DFT results

Zn3Be2Te5 [C2]
functional: DFT-r2SCAN
mean electron mass: 0.39 m_e